Crystal & Space group & Case & Method & Remark & Maximum site-projected spin moment [Bohr magnetons] \\
\hline
MnCl4 & C2/c & - & DFT-r2SCAN & - & 2.827 \\
Ti2VSn2S10 & C2/m & sheet, 2 layers & r2SCAN+D3(BJ) & - & 1.048 \\
Ni4SrO8 & R-3m & - & vdW-DF2 & - & 1.159 \\
hexagonal La2O3 & P-3m1 & Br_{O} (4-fold site), substituted fraction x = 1/27 & TASK & - & 0.062 \\
FeK2GeTe4 & I-42m & - & DFT-r2SCAN & - & 3.513 \\
MnAl5 & P-62m & neutral Al vacancy (next to 10 Al and 2 Mn), 36-atom cell & BEEF-vdW & - & 1.117 \\
FeCs2H4 & I4/mmm & - & HSE12s & - & 3.452 \\
ScRbS2O8 & P-3 & neutral H_{i}, supercell of 36 atoms & DFT-HSE06 & doubtful: two programs disagree under PBEsol & 0.854 \\
(110) SnMn2Sr2O8 surface & C2/m & 15.5-Å-thick slab & HISS & - & 2.796 \\
(11-20) ReBaF6 surface & R-3m & 3.7-Å-thick slab & DFT-HSE06 & - & 1.802 \\
GaNi2O4 & I4_1/amd & - & sX-LDA & - & 1.741 \\
(010) MnInF3 surface & Ama2 & 13.5-Å-thick slab & DFT-HSE06 & not the ground state & 4.308 \\
Rb3NaW2O8 & P-3m1 & H substituting for O (2-fold site), 1 in 16 & DFT-r2SCAN & doubtful & 0.262 \\
NiFeTe & - & Mn_{Fe} in a sheet, substituted fraction x = 1/8 & DFT-HSE06 & - & 4.185 \\
(001) V2Al2O7 surface & C2/c & 14.5-Å-thick slab & DFT-r2SCAN & - & 0.931 \\
Co3MnSe4 & P-43m & Fe_{Mn}, substituted fraction x = 1/4 & DFT-HSE06 & - & 3.441 \\
TiIr2RhAl4 & R-3m & (11-20) surface, 8.5 Å film & DFT-r2SCAN & not the ground state; doubtful & 0.313 \\
CuSeO4 & P-1 & F_{O} (site 2 of 4), substituted fraction x = 1/24 & DFT-PBEsol & - & 0.608 \\
NbCrSrBaO6 & F-43m & - & r2SCAN-L & not the ground state & 2.670 \\
karrooite (Ti2MgO5) & Cmcm & vanadium-for-magnesium substitution, substituted fraction x = 1/6 & r2SCAN+D3(BJ)-ATM & doubtful: differences from other cells or methods may come from unequal k-meshes, smearings or other settings & 1.575 \\
IrCo2NiGa4 & R-3m & (11-20) surface, 10.3 Å film & DFT-HSE06 & - & 1.868 \\
MnFe3Co & Imm2 & (010) surface, 5.2 Å film & HSEsol & doubtful: the result may owe much to the strain of another method's geometry & 3.966 \\
Zn3S2Te & Imm2 & neutral Va_{Zn} (next to 3 S and 1 Te), supercell of 30 atoms & DD-r2SCANH & - & 0.150 \\
GaMn4CuSe8 & I-4m2 & - & HISS & - & 4.232 \\